1. 3C-carborundum, carriers: electrons: a thermal average over PBEsol's bands (fitted to HSE06's) electrons' conductivity mass on HSE06's bands 0.290 mₑ
2. hexagonal WMoSe2S2 (P-6m2, #187), carriers: electrons: a thermal average over PBEsol's bands (fitted to HSE06's, with spin-orbit coupling) electrons' conductivity mass on HSE06's bands 0.460 mₑ